First-principles data

With r²SCAN, we obtain for CaIr2O6 [P-31m] a Curie–Weiss temperature of 184 K, an energy width of the spin-wave spectrum of 264 meV and a maximum magnon velocity v_max of 33 km s⁻¹.
Calculations on TiNb6V [Cmmm] with r²SCAN yield a Curie–Weiss temperature of 229 K.
Calculations on SrFe2C2 [I4/mmm] with r²SCAN (remark: The state that began with all its spins parallel has moments of quite other sizes, and lies 55 meV per spin above this order in r2SCAN, which is far less than in the model. So its spins don't follow the model, and none of these values can be relied on) yield a Curie–Weiss temperature of -822 K.
Calculations on Co(OH)2 [C2/m] with r²SCAN+U+rVV10 yield a Curie–Weiss temperature of 13 K.
Calculations on V2CoPd [P4/mmm] with r²SCAN (remark: With all its spins parallel, the crystal lies 16 meV per spin above this order in r2SCAN, which is far less than in the model. So its spins don't follow the model, and none of these values can be relied on) yield a Curie–Weiss temperature of -124 K.
Calculations on MnV2O4 [I41/a] with r²SCAN yield a Curie–Weiss temperature of -159 K.
Calculations on Mn [Im-3m] with r²SCAN yield a Curie–Weiss temperature of -690 K.
Calculations on Zr2Cr2Ge2C [C2/m] with r²SCAN yield a Curie–Weiss temperature of -585 K.
Calculations on La2Co2SnC [Immm] with r²SCAN (remark: The state that began with all its spins parallel has moments of quite other sizes, and lies 21 meV per spin above this order in r2SCAN, which is far less than in the model. So its spins don't follow the model, and none of these values can be relied on) yield a Curie–Weiss temperature of -4.8 K.